Benchmark for TaS2 (R-3m)

Lattice constant c: calculated: r2SCAN+D3(BJ) 35.91 Å; PBE+D3(BJ) 35.2 Å; r2SCAN+rVV10 36.09 Å; rVV10 36.19 Å | expt.: 35.85 Å (6R); 35.94 Å (delta)
Lattice constant a: calculated: PBE+D3(BJ) 3.328 Å; r2SCAN+D3(BJ) 3.363 Å; rVV10 3.405 Å; r2SCAN+rVV10 3.365 Å | expt.: 3.32 Å (γ, C19 type, X-ray diffraction); 3.335 Å (6R); 3.34 Å (delta)